Calculated properties

At the PBEsol level, cubic LiIn intermetallic (Fd-3m) shows an electronic DOS in a window of about ±0.2 eV centered on the Fermi energy of 0.190 states/eV per atom and a mean carrier speed at the Fermi energy of 6.160 10⁵ m/s. According to optB86b-vdW, orthorhombic strontium silicide (SrSi) (Pnma) has an electronic DOS in a window of about ±0.2 eV centered on the Fermi energy of 0.302 states/eV per atom. According to RPBE, cubic Ge2Si (Fm-3m) has an electronic DOS in a window of about ±0.2 eV centered on the Fermi energy of 0.536 states/eV per atom and a mean carrier speed at the Fermi energy of 10.87 10⁵ m/s. According to LAK, tetragonal niobium zirconium oxide (NbZrO4) (P-4m2) (-1.5% (110) biaxial strain) has an electronic DOS in a window of about ±0.2 eV centered on the Fermi energy of 0.655 states/eV per atom. According to LAK, tetragonal scandium gallium aluminum arsenide (ScGaAl2As4) (I4/mmm) (in the ScInAl2As4 lattice) has an electronic DOS in a window of about ±0.2 eV centered on the Fermi energy of 0.370 states/eV per atom. According to LDA, NbHfO4 (Cmmm) has an electronic DOS in a window of about ±0.2 eV centered on the Fermi energy of 0.503 states/eV per atom. At the PBE level, orthorhombic Al2In2NAs2Sb (Pmm2) shows an electronic DOS in a window of about ±0.2 eV centered on the Fermi energy of 0.084 states/eV per atom. According to RPBE, millerite (NiS) (R3m) has an electronic DOS in a window of about ±0.2 eV centered on the Fermi energy of 0.518 states/eV per atom. At the LDA level, tetragonal titanium niobium oxide (TiNbO4) (I-4m2) (+2.4% (001) biaxial strain) shows an electronic DOS in a window of about ±0.2 eV centered on the Fermi energy of 0.624 states/eV per atom. At the WC level, tetragonal titanium molybdenum nitride (TiMoN) (I-4m2) (+2% axial strain in the [001] direction) shows an electronic DOS in a window of about ±0.2 eV centered on the Fermi energy of 0.612 states/eV per atom. At the PBE level, hexagonal Ni6BSi2 (P-62m) (+1.6% (10-10) biaxial strain) shows an electronic DOS in a window of about ±0.2 eV centered on the Fermi energy of 0.459 states/eV per atom, a ΔE vs. the undeformed cell of 4.328 meV atom⁻¹ and a ⟨σ_∥⟩ (tension positive) of 4.143 GPa. According to PBEsol, AlIn3N2As2 (Pm) (-1.5% uniaxial strain along [100]) has an electronic DOS in a window of about ±0.2 eV centered on the Fermi energy of 0.124 states/eV per atom, a ΔE vs. the undeformed cell of 0.573 meV atom⁻¹ and a σ (uniaxial, tension positive) of -0.625 GPa.